compound & system & method & remark & isotropic ¹¹⁵In hyperfine coupling [MHz] & principal ¹¹⁵In hyperfine value (smallest in size) [MHz] & principal ¹¹⁵In hyperfine value (middle in size) [MHz] & principal ¹¹⁵In hyperfine value (largest in size) [MHz] \\
\hline
a-InGaZnO$_{4}$ (cooling rate 270 K/ps) & In atom (neighbours O at 2.06, 2.10, 2.15, 2.19 and 2.21 Å; nearest metal Ga at 2.99 Å; 2.48 Å from the defect) at an O vacancy (charge +1; the missing O was bonded to 1 In, 1 Ga and 1 Zn; nearest metals Zn at 1.7 Å, Ga at 2.1 Å, In at 2.5 Å, Ga at 3.2 Å and Ga at 3.5 Å) & r2SCAN & not checked against measurements; a learned potential made the glass; this method's Ga and In couplings were 30 to 70% too small in two measured radicals; the isotropic part lacks core polarization; this form is never the stable one in HSE06 & 75.0 & 63.0 & 64.0 & 97.0 \\